DFT results

Calculations on interstitial Fe in diamond cubic Si (space group Fd-3m) (in its lowest form at each charge) with HSE06 hybrid DFT yield a ΔE^f (q = 0, hydrostatic, ΔV/V0 = -1.5%) of 11 meV, a ΔE^f (q = 0, hydrostatic, ΔV/V0 = +1.5%) of -10 meV, a change in defect formation energy at -2% biaxial strain in the (001) plane, most favorable orientation, charge state 0 of 17 meV, a change in defect formation energy at +2% biaxial strain in the (001) plane, most favorable orientation, charge state 0 of -20 meV, an E_form(ε = -1%) − E_form(ε = 0), uniaxial σ ∥ [110], q = 0, lowest-energy orientation of 4 meV and an E_form(ε = +1%) − E_form(ε = 0), uniaxial σ ∥ [110], q = 0, lowest-energy orientation of -5 meV.
With HSE06 hybrid DFT, we obtain for the B-N pair (B_Al–Nᵢ) in w-AlN (most stable geometry for each charge state) (remark: not checked against measurements) a ΔE^f (q = 0, hydrostatic, ΔV/V0 = -1.5%) of 1 meV, a ΔE^f (q = 0, hydrostatic, ΔV/V0 = +1.5%) of -1 meV, a change in defect formation energy at -2% biaxial strain in the (001) plane for charge state 0 of 96 meV, a change in defect formation energy at +2% biaxial strain in the (001) plane for charge state 0 of -140 meV, an E_form(ε = -1%) − E_form(ε = 0), uniaxial σ ∥ [100], q = 0, lowest-energy orientation of -79 meV and an E_form(ε = +1%) − E_form(ε = 0), uniaxial σ ∥ [100], q = 0, lowest-energy orientation of -73 meV.
With HSE06 hybrid DFT, we obtain for the F-N pair (F_O–N_O) in alpha-Al₂O₃ (space group R3̄c) (most stable geometry for each charge state) (remark: the pair may not be bound; not checked against measurements) a ΔE_form at ε_vol = -1.5% (hydrostatic), q = +2, EF at VBM of 149 meV, a ΔE_form at ε_vol = +1.5% (hydrostatic), q = +2, EF at VBM of -151 meV, a change in defect formation energy at -2% biaxial strain in the (001) plane for charge state +2, with the Fermi level at the VBM of 497 meV, a change in defect formation energy at +2% biaxial strain in the (001) plane for charge state +2, with the Fermi level at the VBM of -100 meV, a change in defect formation energy at -1% strain under uniaxial stress along [100] for charge state +2, most favorable orientation, Fermi level at the VBM of 73 meV and a change in defect formation energy at +1% strain under uniaxial stress along [100] for charge state +2, most favorable orientation, Fermi level at the VBM of -24 meV.
Calculations on the F-F pair (F_O–Fᵢ) in low quartz (SiO₂) (most stable geometry for each charge state) with HSE06 hybrid DFT (remark: not checked against measurements) yield a ΔE^f (q = 0, hydrostatic, ΔV/V0 = -1.5%) of 103 meV, a ΔE^f (q = 0, hydrostatic, ΔV/V0 = +1.5%) of -97 meV, a change in defect formation energy at -2% biaxial strain in the (001) plane for charge state 0 of 278 meV, a change in defect formation energy at +2% biaxial strain in the (001) plane for charge state 0 of -235 meV, an E_form(ε = -1%) − E_form(ε = 0), uniaxial σ ∥ [100], q = 0, lowest-energy orientation of 35 meV and an E_form(ε = +1%) − E_form(ε = 0), uniaxial σ ∥ [100], q = 0, lowest-energy orientation of -83 meV.
With HSE06 hybrid DFT, we obtain for a substitutional As impurity at the Si site in β-Si₃N₄ (most stable geometry for each charge state) (remark: not checked against measurements) a ΔE_form at ε_vol = -1.5% (hydrostatic), q = -1, EF at VBM of 116 meV, a ΔE_form at ε_vol = +1.5% (hydrostatic), q = -1, EF at VBM of -128 meV, a change in defect formation energy at -2% biaxial strain in the (001) plane for charge state -1, with the Fermi level at the VBM of 412 meV, a change in defect formation energy at +2% biaxial strain in the (001) plane for charge state -1, with the Fermi level at the VBM of -514 meV, a change in defect formation energy at -1% strain under uniaxial stress along [100] for charge state -1, most favorable orientation, Fermi level at the VBM of -21 meV and a change in defect formation energy at +1% strain under uniaxial stress along [100] for charge state -1, most favorable orientation, Fermi level at the VBM of -142 meV.
Calculations on a substitutional Cr impurity at the Ti site in anatase TiO₂ (most stable geometry for each charge state) with HSE06 hybrid DFT (remark: the supercell may bias an open shell's anisotropy; not checked against measurements) yield a ΔE_form at ε_vol = -1.5% (hydrostatic), q = +1, EF at VBM of -22 meV, a change in defect formation energy at -2% biaxial strain in the (001) plane for charge state +1, with the Fermi level at the VBM of -148 meV and a change in defect formation energy at -1% strain under uniaxial stress along [100] for charge state +1, most favorable orientation, Fermi level at the VBM of -55 meV.
Calculations on the Al-vacancy pair (Al_Zn–v_In) in InGaZnO₄ (space group P2/m) (ordered cations, ground-state configuration in each charge state) with HSE06 hybrid DFT (remark: not checked against measurements) yield a ΔE_form at ε_vol = -1.5% (hydrostatic), q = -2, EF at VBM of -79 meV, a ΔE_form at ε_vol = +1.5% (hydrostatic), q = -2, EF at VBM of 65 meV, a change in defect formation energy at -2% biaxial strain in the (001) plane for charge state -2, with the Fermi level at the VBM of -227 meV, a change in defect formation energy at +2% biaxial strain in the (001) plane for charge state -2, with the Fermi level at the VBM of -12 meV, a change in defect formation energy at -1% strain under uniaxial stress along [100], charge state -2, Fermi level at the VBM of -43 meV and a change in defect formation energy at +1% strain under uniaxial stress along [100], charge state -2, Fermi level at the VBM of 27 meV.
With HSE06 hybrid DFT, we obtain for a substitutional Lu impurity at the Hf site in polar orthorhombic HfO₂ (space group Pca2₁) (most stable geometry for each charge state) (remark: not checked against measurements) a ΔE_form at ε_vol = -1.5% (hydrostatic), q = -1, EF at VBM of 118 meV, a ΔE_form at ε_vol = +1.5% (hydrostatic), q = -1, EF at VBM of -109 meV, a change in defect formation energy at -2% biaxial strain in the (001) plane for charge state -1, with the Fermi level at the VBM of 177 meV, a change in defect formation energy at +2% biaxial strain in the (001) plane for charge state -1, with the Fermi level at the VBM of -169 meV, a change in defect formation energy at -1% strain under uniaxial stress along [100], charge state -1, Fermi level at the VBM of 7 meV and a change in defect formation energy at +1% strain under uniaxial stress along [100], charge state -1, Fermi level at the VBM of -5 meV.
With HSE06 hybrid DFT, we obtain for interstitial H next to interstitial H in zinc-blende ZnS (space group F-43m) (in its lowest form at each charge) (remark: not checked against measurements) a ΔE^f (q = 0, hydrostatic, ΔV/V0 = -1.5%) of 48 meV, a ΔE^f (q = 0, hydrostatic, ΔV/V0 = +1.5%) of -46 meV, a change in defect formation energy at -2% biaxial strain in the (001) plane, most favorable orientation, charge state 0 of 53 meV, a change in defect formation energy at +2% biaxial strain in the (001) plane, most favorable orientation, charge state 0 of -58 meV, an E_form(ε = -1%) − E_form(ε = 0), uniaxial σ ∥ [110], q = 0, lowest-energy orientation of 11 meV and an E_form(ε = +1%) − E_form(ε = 0), uniaxial σ ∥ [110], q = 0, lowest-energy orientation of -17 meV.
Calculations on substitutional Ru in Al (space group Fm3̄m) with GGA-PBEsol (remark: this method missed its lab check) yield a ΔEf at a hydrostatic volume change ΔV/V0 = -1.5% of -78 meV, a ΔEf at a hydrostatic volume change ΔV/V0 = +1.5% of 79 meV, a strain-induced change in formation energy, (111) biaxial strain of -2% of -103 meV, a strain-induced change in formation energy, (111) biaxial strain of +2% of 115 meV, a formation energy change ΔE_form (uniaxial stress ∥ [100], -1% strain) of -12 meV and a formation energy change ΔE_form (uniaxial stress ∥ [100], +1% strain) of 22 meV.
With HSE06 hybrid DFT, we obtain for the O-O pair (Oᵢ–Oᵢ) in m-ZrO₂ (most stable geometry for each charge state) (remark: not checked against measurements) a ΔE_form at ε_vol = -1.5% (hydrostatic), q = +2, EF at VBM of 161 meV, a ΔE_form at ε_vol = +1.5% (hydrostatic), q = +2, EF at VBM of -178 meV, a change in defect formation energy at -2% biaxial strain in the (001) plane for charge state +2, with the Fermi level at the VBM of 135 meV, a change in defect formation energy at +2% biaxial strain in the (001) plane for charge state +2, with the Fermi level at the VBM of -144 meV, a change in defect formation energy at -1% strain under uniaxial stress along [100], charge state +2, Fermi level at the VBM of 3 meV and a change in defect formation energy at +1% strain under uniaxial stress along [100], charge state +2, Fermi level at the VBM of -5 meV.
Calculations on Si on Fe's site in bcc Fe (space group Im-3m) with RPBE (remark: this method missed its lab check) yield a ΔEf at a hydrostatic volume change ΔV/V0 = -1.5% of 20 meV, a ΔEf at a hydrostatic volume change ΔV/V0 = +1.5% of -30 meV, a strain-induced change in formation energy, (110) biaxial strain of -2% of 26 meV, a strain-induced change in formation energy, (110) biaxial strain of +2% of -46 meV, a formation energy change ΔE_form (uniaxial stress ∥ [100], -1% strain) of 3 meV and a formation energy change ΔE_form (uniaxial stress ∥ [100], +1% strain) of -7 meV.
Calculations on the B-P pair (B_C–P_Si) in zinc-blende SiC (most stable geometry for each charge state) with HSE06 hybrid DFT (remark: not checked against measurements) yield a ΔE^f (q = 0, hydrostatic, ΔV/V0 = -1.5%) of 52 meV, a ΔE^f (q = 0, hydrostatic, ΔV/V0 = +1.5%) of -52 meV, a change in defect formation energy at -2% biaxial strain in the (001) plane, most favorable orientation, charge state 0 of 92 meV, a change in defect formation energy at +2% biaxial strain in the (001) plane, most favorable orientation, charge state 0 of -90 meV, an E_form(ε = -1%) − E_form(ε = 0), uniaxial σ ∥ [110], q = 0, lowest-energy orientation of 23 meV and an E_form(ε = +1%) − E_form(ε = 0), uniaxial σ ∥ [110], q = 0, lowest-energy orientation of -25 meV.
Calculations on F on N's site next to F on N's site in wurtzite GaN (space group P63mc) (in its lowest form at each charge) with HSE06 hybrid DFT (remark: the pair may not be bound; not checked against measurements) yield a ΔE_form at ε_vol = -1.5% (hydrostatic), q = +4, EF at VBM of 303 meV, a ΔE_form at ε_vol = +1.5% (hydrostatic), q = +4, EF at VBM of -303 meV, a change in defect formation energy at -2% biaxial strain in the (001) plane for charge state +4, with the Fermi level at the VBM of 899 meV, a change in defect formation energy at +2% biaxial strain in the (001) plane for charge state +4, with the Fermi level at the VBM of -404 meV, a change in defect formation energy at -1% strain under uniaxial stress along [100] for charge state +4, most favorable orientation, Fermi level at the VBM of 296 meV and a change in defect formation energy at +1% strain under uniaxial stress along [100] for charge state +4, most favorable orientation, Fermi level at the VBM of -29 meV.
With GGA-PBEsol, we obtain for a substitutional Rh impurity at the Ni site in B31 NiSi (remark: not checked against measurements) a ΔEf at a hydrostatic volume change ΔV/V0 = -1.5% of 87 meV, a ΔEf at a hydrostatic volume change ΔV/V0 = +1.5% of -81 meV, a strain-induced change in formation energy, (001) biaxial strain of -2% of 57 meV, a strain-induced change in formation energy, (001) biaxial strain of +2% of -56 meV, a formation energy change ΔE_form (uniaxial stress ∥ [100], -1% strain) of 28 meV and a formation energy change ΔE_form (uniaxial stress ∥ [100], +1% strain) of -26 meV.
With HSE06 hybrid DFT, we obtain for a Si antisite on the Hf site in zircon-type HfSiO₄ (most stable geometry for each charge state) (remark: the supercell may bias an open shell's anisotropy; not checked against measurements) a ΔE_form at ε_vol = -1.5% (hydrostatic), q = -1, EF at VBM of 38 meV, a ΔE_form at ε_vol = +1.5% (hydrostatic), q = -1, EF at VBM of -78 meV, a change in defect formation energy at -1% strain under uniaxial stress along [100] for charge state -1, most favorable orientation, Fermi level at the VBM of -40 meV and a change in defect formation energy at +1% strain under uniaxial stress along [100] for charge state -1, most favorable orientation, Fermi level at the VBM of -51 meV.
Calculations on substitutional Al in hexagonal close-packed Ru with GGA-PBEsol (remark: this method missed its lab check) yield a ΔEf at a hydrostatic volume change ΔV/V0 = -1.5% of 20 meV, a ΔEf at a hydrostatic volume change ΔV/V0 = +1.5% of -26 meV, a strain-induced change in formation energy, (001) biaxial strain of -2% of -42 meV, a strain-induced change in formation energy, (001) biaxial strain of +2% of -8 meV, a formation energy change ΔE_form (uniaxial stress ∥ [100], -1% strain) of -8 meV and a formation energy change ΔE_form (uniaxial stress ∥ [100], +1% strain) of 0 meV.
Calculations on interstitial Mn in diamond-cubic Ge (space group Fd-3m) (in its lowest form at each charge) with HSE06 hybrid DFT yield a ΔE_form at ε_vol = -1.5% (hydrostatic), q = +2, EF at VBM of 115 meV, a ΔE_form at ε_vol = +1.5% (hydrostatic), q = +2, EF at VBM of -110 meV, a change in defect formation energy at -2% biaxial strain in the (001) plane, most favorable orientation, charge state +2, Fermi level at the VBM of 398 meV, a change in defect formation energy at +2% biaxial strain in the (001) plane, most favorable orientation, charge state +2, Fermi level at the VBM of 163 meV, a change in defect formation energy at -1% strain under uniaxial stress along [110] for charge state +2, most favorable orientation, Fermi level at the VBM of 184 meV and a change in defect formation energy at +1% strain under uniaxial stress along [110] for charge state +2, most favorable orientation, Fermi level at the VBM of 39 meV.
With HSE06 hybrid DFT, we obtain for As on Al's site in zinc-blende AlAs (space group F-43m) (in its lowest form at each charge) (remark: not checked against measurements) a ΔE^f (q = 0, hydrostatic, ΔV/V0 = -1.5%) of 62 meV, a ΔE^f (q = 0, hydrostatic, ΔV/V0 = +1.5%) of -62 meV, a change in defect formation energy at -2% biaxial strain in the (001) plane for charge state 0 of 70 meV, a change in defect formation energy at +2% biaxial strain in the (001) plane for charge state 0 of -101 meV, a formation energy change ΔE_form of the defect in charge state 0 (uniaxial stress ∥ [110], -1% strain) of 15 meV and a formation energy change ΔE_form of the defect in charge state 0 (uniaxial stress ∥ [110], +1% strain) of -28 meV.
With HSE06 hybrid DFT, we obtain for the F-H pair (F_O–Hᵢ) in bromellite (BeO) (most stable geometry for each charge state) (remark: not checked against measurements) a ΔE^f (q = 0, hydrostatic, ΔV/V0 = -1.5%) of 169 meV, a ΔE^f (q = 0, hydrostatic, ΔV/V0 = +1.5%) of -168 meV, a change in defect formation energy at -2% biaxial strain in the (001) plane for charge state 0 of 314 meV, a change in defect formation energy at +2% biaxial strain in the (001) plane for charge state 0 of -358 meV, an E_form(ε = -1%) − E_form(ε = 0), uniaxial σ ∥ [100], q = 0, lowest-energy orientation of 19 meV and an E_form(ε = +1%) − E_form(ε = 0), uniaxial σ ∥ [100], q = 0, lowest-energy orientation of -90 meV.
Calculations on a substitutional Ir impurity at the Ti site in C54 TiSi₂ with GGA-PBEsol (remark: not checked against measurements) yield a ΔEf at a hydrostatic volume change ΔV/V0 = -1.5% of -67 meV, a ΔEf at a hydrostatic volume change ΔV/V0 = +1.5% of 65 meV, a strain-induced change in formation energy, (001) biaxial strain of -2% of -191 meV, a strain-induced change in formation energy, (001) biaxial strain of +2% of 109 meV, a formation energy change ΔE_form (uniaxial stress ∥ [100], -1% strain) of -50 meV and a formation energy change ΔE_form (uniaxial stress ∥ [100], +1% strain) of 41 meV.
Calculations on the O-O pair (Oᵢ–Oᵢ) in ordered Hf₀.₅Zr₀.₅O₂ (space group Pc) (chemically ordered alloy, most stable configuration at every charge state) with HSE06 hybrid DFT (remark: not checked against measurements) yield a ΔE_form at ε_vol = -1.5% (hydrostatic), q = +2, EF at VBM of 361 meV, a ΔE_form at ε_vol = +1.5% (hydrostatic), q = +2, EF at VBM of -358 meV, a change in defect formation energy at -2% biaxial strain in the (001) plane for charge state +2, with the Fermi level at the VBM of 570 meV, a change in defect formation energy at +2% biaxial strain in the (001) plane for charge state +2, with the Fermi level at the VBM of -549 meV, a change in defect formation energy at -1% strain under uniaxial stress along [100], charge state +2, Fermi level at the VBM of 136 meV and a change in defect formation energy at +1% strain under uniaxial stress along [100], charge state +2, Fermi level at the VBM of -128 meV.
Calculations on Cu on Zn's site next to interstitial H in wurtzite ZnO (space group P63mc) (in its lowest form at each charge) with HSE06 hybrid DFT (remark: not checked against measurements) yield a ΔE_form at ε_vol = -1.5% (hydrostatic), q = +1, EF at VBM of 110 meV, a ΔE_form at ε_vol = +1.5% (hydrostatic), q = +1, EF at VBM of -110 meV, a change in defect formation energy at -2% biaxial strain in the (001) plane for charge state +1, with the Fermi level at the VBM of 288 meV, a change in defect formation energy at +2% biaxial strain in the (001) plane for charge state +1, with the Fermi level at the VBM of -310 meV, a change in defect formation energy at -1% strain under uniaxial stress along [100] for charge state +1, most favorable orientation, Fermi level at the VBM of 58 meV and a change in defect formation energy at +1% strain under uniaxial stress along [100] for charge state +1, most favorable orientation, Fermi level at the VBM of -29 meV.
With HSE06 hybrid DFT, we obtain for a substitutional S impurity at the O site in β-Ga₂O₃ (space group C2/m) (most stable geometry for each charge state) (remark: not checked against measurements) a ΔE_form at ε_vol = -1.5% (hydrostatic), q = +2, EF at VBM of 186 meV, a ΔE_form at ε_vol = +1.5% (hydrostatic), q = +2, EF at VBM of -186 meV, a change in defect formation energy at -2% biaxial strain in the (001) plane for charge state +2, with the Fermi level at the VBM of 214 meV, a change in defect formation energy at +2% biaxial strain in the (001) plane for charge state +2, with the Fermi level at the VBM of -11 meV, a change in defect formation energy at -1% strain under uniaxial stress along [100], charge state +2, Fermi level at the VBM of -38 meV and a change in defect formation energy at +1% strain under uniaxial stress along [100], charge state +2, Fermi level at the VBM of 43 meV.
Calculations on a vacancy of Ga in zinc-blende GaP (space group F-43m) (in its lowest form at each charge) with HSE06 hybrid DFT (remark: not checked against measurements) yield a ΔE_form at ε_vol = -1.5% (hydrostatic), q = -3, EF at VBM of -107 meV, a ΔE_form at ε_vol = +1.5% (hydrostatic), q = -3, EF at VBM of 85 meV, a change in defect formation energy at -2% biaxial strain in the (001) plane, most favorable orientation, charge state -3, Fermi level at the VBM of -437 meV, a change in defect formation energy at +2% biaxial strain in the (001) plane, most favorable orientation, charge state -3, Fermi level at the VBM of -312 meV, a change in defect formation energy at -1% strain under uniaxial stress along [110] for charge state -3, most favorable orientation, Fermi level at the VBM of -222 meV and a change in defect formation energy at +1% strain under uniaxial stress along [110] for charge state -3, most favorable orientation, Fermi level at the VBM of -71 meV.
Calculations on a substitutional Ir impurity at the In site in bixbyite In₂O₃ (space group Ia3̄) (most stable geometry for each charge state) with HSE06 hybrid DFT (remark: the supercell may bias an open shell's anisotropy; not checked against measurements) yield a ΔE_form at ε_vol = -1.5% (hydrostatic), q = +2, EF at VBM of -52 meV, a ΔE_form at ε_vol = +1.5% (hydrostatic), q = +2, EF at VBM of 46 meV, a change in defect formation energy at -2% biaxial strain in the (001) plane, most favorable orientation, charge state +2, Fermi level at the VBM of -32 meV, a change in defect formation energy at +2% biaxial strain in the (001) plane, most favorable orientation, charge state +2, Fermi level at the VBM of 66 meV, a change in defect formation energy at -1% strain under uniaxial stress along [110] for charge state +2, most favorable orientation, Fermi level at the VBM of -26 meV and a change in defect formation energy at +1% strain under uniaxial stress along [110] for charge state +2, most favorable orientation, Fermi level at the VBM of -4 meV.
Calculations on substitutional Li in C (space group Fd3̄m) (most stable geometry for each charge state) with HSE06 hybrid DFT (remark: the spin is unsure) yield a ΔE^f (q = 0, hydrostatic, ΔV/V0 = -1.5%) of 250 meV, a ΔE^f (q = 0, hydrostatic, ΔV/V0 = +1.5%) of -251 meV, a change in defect formation energy at -2% biaxial strain in the (001) plane, most favorable orientation, charge state 0 of 525 meV, a change in defect formation energy at +2% biaxial strain in the (001) plane, most favorable orientation, charge state 0 of -635 meV, an E_form(ε = -1%) − E_form(ε = 0), uniaxial σ ∥ [110], q = 0, lowest-energy orientation of 104 meV and an E_form(ε = +1%) − E_form(ε = 0), uniaxial σ ∥ [110], q = 0, lowest-energy orientation of -180 meV.
With HSE06 hybrid DFT, we obtain for the F-O pair (Fᵢ–Oᵢ) in zinc-blende Si₀.₅Ge₀.₅ (chemically ordered alloy, most stable configuration at every charge state) (remark: not checked against measurements) a ΔE_form at ε_vol = -1.5% (hydrostatic), q = +1, EF at VBM of 188 meV, a ΔE_form at ε_vol = +1.5% (hydrostatic), q = +1, EF at VBM of -185 meV, a change in defect formation energy at -2% biaxial strain in the (001) plane, most favorable orientation, charge state +1, Fermi level at the VBM of 386 meV, a change in defect formation energy at +2% biaxial strain in the (001) plane, most favorable orientation, charge state +1, Fermi level at the VBM of -169 meV, a change in defect formation energy at -1% strain under uniaxial stress along [110] for charge state +1, most favorable orientation, Fermi level at the VBM of 91 meV and a change in defect formation energy at +1% strain under uniaxial stress along [110] for charge state +1, most favorable orientation, Fermi level at the VBM of -80 meV.
Calculations on a substitutional Cl impurity at the O site in cuprite Cu₂O (most stable geometry for each charge state) with HSE06 hybrid DFT (remark: not checked against measurements) yield a ΔE_form at ε_vol = -1.5% (hydrostatic), q = +1, EF at VBM of 217 meV, a ΔE_form at ε_vol = +1.5% (hydrostatic), q = +1, EF at VBM of -212 meV, a change in defect formation energy at -2% biaxial strain in the (001) plane for charge state +1, with the Fermi level at the VBM of 134 meV, a change in defect formation energy at +2% biaxial strain in the (001) plane for charge state +1, with the Fermi level at the VBM of 6 meV, a change in defect formation energy at -1% strain under uniaxial stress along [110], charge state +1, Fermi level at the VBM of 36 meV and a change in defect formation energy at +1% strain under uniaxial stress along [110], charge state +1, Fermi level at the VBM of 2 meV.
With HSE06 hybrid DFT, we obtain for Ti on Ga's site in CuAu-I ordered InGaAs2 (space group P-4m2) (an ordered alloy, in its lowest form at each charge) (remark: not checked against measurements) a ΔE^f (q = 0, hydrostatic, ΔV/V0 = -1.5%) of 31 meV, a ΔE^f (q = 0, hydrostatic, ΔV/V0 = +1.5%) of -29 meV, a change in defect formation energy at -2% biaxial strain in the (001) plane for charge state 0 of 103 meV, a change in defect formation energy at +2% biaxial strain in the (001) plane for charge state 0 of -107 meV, a strain-induced change in defect formation energy relative to the unstrained cell, -1% strain under uniaxial stress along [100] of the tetragonal cell, charge 0 of 25 meV and a strain-induced change in defect formation energy relative to the unstrained cell, +1% strain under uniaxial stress along [100] of the tetragonal cell, charge 0 of -27 meV.
With GGA-PBEsol, we obtain for substitutional Mn in face-centered cubic Pt (remark: this method missed its lab check) a ΔEf at a hydrostatic volume change ΔV/V0 = -1.5% of -55 meV, a ΔEf at a hydrostatic volume change ΔV/V0 = +1.5% of 47 meV, a strain-induced change in formation energy, (111) biaxial strain of -2% of -43 meV, a strain-induced change in formation energy, (111) biaxial strain of +2% of 68 meV, a formation energy change ΔE_form (uniaxial stress ∥ [100], -1% strain) of -6 meV and a formation energy change ΔE_form (uniaxial stress ∥ [100], +1% strain) of 6 meV.
Calculations on a substitutional O impurity at the F site in cubic CaF₂ (most stable geometry for each charge state) with HSE06 hybrid DFT (remark: not checked against measurements) yield a ΔE_form at ε_vol = -1.5% (hydrostatic), q = -1, EF at VBM of 46 meV, a ΔE_form at ε_vol = +1.5% (hydrostatic), q = -1, EF at VBM of -48 meV, a change in defect formation energy at -2% biaxial strain in the (001) plane, most favorable orientation, charge state -1, Fermi level at the VBM of 29 meV, a change in defect formation energy at +2% biaxial strain in the (001) plane, most favorable orientation, charge state -1, Fermi level at the VBM of -207 meV, a change in defect formation energy at -1% strain under uniaxial stress along [110] for charge state -1, most favorable orientation, Fermi level at the VBM of 4 meV and a change in defect formation energy at +1% strain under uniaxial stress along [110] for charge state -1, most favorable orientation, Fermi level at the VBM of -27 meV.